Simulation summary

harmonic transition-state theory on RPBE//rev-vdW-DF2 run on reaction dmbd* → CH3C(CH2)C(CH2)CH2* + H* on Ru(10-15), dmbd: 2,3-dimethylbutadiene finished: log10 of the forward rate constant in s⁻¹ (200 °C) = 6.3, log10 of the forward rate constant in s⁻¹ (300 °C) = 7.4, log10 of the forward rate constant in s⁻¹ (400 °C) = 8.2, log10 of the backward rate constant in s⁻¹ (300 °C, per site at unit coverages) = 6.8, log10 of the reaction probability per collision from the gas (300 °C) = 0.0
DD-PBE0 on HSE06 geometries run on IGZO (space group No. 10), N interstitial defect, Ga and Zn ordered in rows, charge +2, spin 1/2, about Cs symmetry, nucleus: Ga with 5 O at 1.83 to 2.09 Å, 2.47 Å from the atom with the most spin finished: net spin on the atom (in its Voronoi cell) = -0.001 electrons
r2SCAN+rVV10//rev-vdW-DF2 run on loss of one H atom from adsorbed SiH3 to the Mo(110) surface, leaving SiH2* and H* (remark: not checked against measurements) finished: reaction energy (each species adsorbed separately) = -0.45 eV
PBEsol on r2SCAN geometries run on Br-passivated 2×1 Si(100) surface with each dimer atom capped by a single Br, one impact of a neutral 35 eV Ar atom, incident along the normal, aimed at a point 0.1 Å from the highest Si atom, on a line that passes 0.77 Å from Br 2.1 Å above the top and 0.10 Å from Si at the top, slab at 0 K, at the moment of the greatest force on the projectile (remark: not checked against measurements; one trajectory, not a mean) finished: potential energy (relative to the slab at rest and the projectile far away) = 18.27 eV